crystal & symmetry & functional & formation enthalpy [eV atom⁻¹] \\
\hline
MoMnSb2 & P-3m1 & r2SCAN+rVV10 & 0.02 \\
Nb2Pd3Ni3Li4O16 & P1 & r2SCAN+U & -1.74 \\